Formula & Symmetry & Functional & Magnetic moment [μB per atom] \\
\hline
Cs2O & Pa-3 & DFT (PBE) & 0.00 \\
Co2CrGe & Fm-3m & DFT (PBE) & 1.00 \\
Ta₄VB₅ & Cmcm, no. 63 & DFT (PBE) & 0.00 \\
Na₃Mo₂Br₉ & Cm, no. 8 & r2SCAN+U & 0.00 \\
Ba2VO2(PO4) & Cmcm & r2SCAN+U & 0.00 \\
CdTc₂Te₃ & I-4m2, no. 119 & r2SCAN+rVV10 & 0.00 \\
ordered CuHf₀.₅Zr₀.₅Se₂ & Fmm2, no. 42 & DFT (r2SCAN) & 0.25 \\
antifluorite potassium hexabromorhenate(IV) & - & DFT (PBE) & 0.00 \\